Simulation summary

PET-OMAD-S (machine-learned potential) run on AgAlSeTe [Cc] finished: bulk modulus = 52 GPa
PET-MAD-S 1.6 (machine-learned potential) run on YAg2Ga2 [I4/mmm] finished: bulk modulus = 91 GPa
MACE-MPA-0 (machine-learned potential) run on SrIrRhO6 [P312] finished: bulk modulus = 80 GPa
rVV10 run on NSbSe [P21/c] (remark: doubtful: the cell may not be fully relaxed) finished: bulk modulus = 8 GPa
PET-OMat-S (machine-learned potential) run on intermetallic Ti2NiAl3 [R-3m] finished: bulk modulus = 127 GPa
DFT-r2SCAN run on GeHfO4 [Pmmm] finished: bulk modulus = 232 GPa; vs expt.: GeHfO4 (I41/a): bulk modulus = 242 GPa
PET-MAD-S 1.6 (machine-learned potential) run on yttrium scandium indium nitride Y4ScInN6 [Pm] finished: bulk modulus = 158 GPa
PET-MAD-S 1.6 (machine-learned potential) run on Ag3Pt [I4/mmm] finished: bulk modulus = 113 GPa
DFT-r2SCAN run on barium germanide Ba2Ge [Fm-3m] finished: bulk modulus = 21 GPa
MACE-MPA-0 (machine-learned potential) run on intermetallic Sc3MnIn2 [P4/mmm] finished: bulk modulus = 52 GPa
PET-OMat-S (machine-learned potential) run on intermetallic MoPt8 [I4/mmm] finished: bulk modulus = 247 GPa
DFT-PBEsol run on rubidium sodium rhodium hydride Rb2NaRhH6 [P-3m1] finished: bulk modulus = 13 GPa
DFT-PBEsol run on intermetallic Mg6IrAg2 [P-3m1] finished: bulk modulus = 63 GPa
PET-OMAD-S (machine-learned potential) run on ordered Sn0.25Si0.75 [P2/m] finished: bulk modulus = 70 GPa
SevenNet-0 (machine-learned potential) run on intermetallic Ti2RuCu [P4/mmm] finished: bulk modulus = 176 GPa
PET-MAD-S 1.6 (machine-learned potential) run on VRuBi [F-43m] finished: bulk modulus = 160 GPa